Calculated properties

Q: What does PET-OMat-S (machine-learned potential) give for Fe4Mn2CoPt (P4/mmm)?
A: The Voigt–Reuss–Hill shear modulus is 61.48 GPa, the VRH Young's modulus is 165.8 GPa, the elastic constant C11 is 208.1 GPa, the elastic constant C12 is 163.2 GPa, the elastic constant C13 is 164.7 GPa and the elastic constant C33 is 245.8 GPa.

Q: What does DFT-PBEsol give for C substituting for P in Al2NP (R3m) (1 in 7) (remark: doubtful: it includes the strain energy of another functional's geometry)?
A: The substitutional energy is 0.57 eV.

Q: What does DFT-PBE give for a (001) film of Sc2InN3 (approx. thickness: 10 Å, orientation: {110} (parent cubic basis), substitution: Al for outermost Sc) (remark: doubtful: the gap is so narrow that the bands may be crossed or inverted)?
A: The calculated energy gap is 0.05 eV.

Task: estimate the DFT (LDA) result for AlGa3As4 (Cm).
Answer: E_f -0.34 eV per atom